Formula; Symmetry; Theory; Atomic volume [Å³ per atom]
Cd1 Hg1 Se4 Ti1; I-4, #82; r2SCAN meta-GGA; 28.0
B6Bi; R-3m; PET-OMAD-S (machine-learned potential); 10.6